First-principles data

At the DFT-PBEsol level, CoPd3 (C2/m, monoclinic) shows an atomic volume of 14 Å^3/atom.